melt-quenched amorphous InGaZnO4 (quench rate 3 K/ps), O atom (bonded to 1 In, 1 Ga and 2 Zn; 3.62 Å from the defect) at interstitial H (charge +1; as a hydroxyl; nearest metals Zn at 2.4 Å, Zn at 2.5 Å, In at 2.6 Å, In at 2.8 Å and Ga at 3.3 Å); r2SCAN (remark: such values missed their lab check; a learned potential made the glass); ¹⁷O NMR quadrupolar coupling parameter C_Q 3.05 MHz; EFG asymmetry parameter η 0.83